First-principles data

Calculations on CuAuBr6 [R-3] (-3% biaxial strain parallel to (0001)) with DFT (PBEsol) yield a volume of 25.4 Å³/atom.

With r2SCAN meta-GGA, we obtain for ordered Ga0.8Al0.2As0.6Sb0.4 [Imm2] (pressure: 2 GPa) a volume of 24.4 Å³/atom.